DFT results

tetragonal Sn3PdSr(001) surface in I4mm, half a layer of Sr termination above Sn and, on the other side, half a layer of Sr termination above Pd | DFT (r2SCAN) | averaged surface energy E_surf: 0.81 J/m2 | directionally averaged mean tensile surface stress f: 0.0 N/m